Calculated properties

compound & symmetry & case & functional & remark & E$_{c}$ − ε(2+/0) [eV] \\
\hline
α-As$_{2}$Te$_{3}$ & C2/m & Mg interstitial defect & HSE & a lower state may be missing; the guest may have taken a host atom's site; spin-orbit coupling matters here, and is left out; this method missed its lab check & 0.06 \\